DFT results

With r2SCAN meta-GGA, we obtain for the CuGeNO(110) surface (Pmc2_1) (8.4 Å film) an average nearest-neighbor distance ⟨dNN⟩ of 1.799 Å, a film thickness measured between the outermost atomic centers of 6.593 Å and a smallest interatomic separation of 1.757 Å.
With r2SCAN+D3(BJ), we obtain for a two-dimensional crystal of Pt2S2Se4Ta (Cm) (1 layer) an average nearest-neighbor distance ⟨dNN⟩ of 2.451 Å, a separation of the outermost nuclei along the surface normal of 3.309 Å, a unit cell dimension a of 3.565 Å and a unit-cell parameter b of 18.16 Å.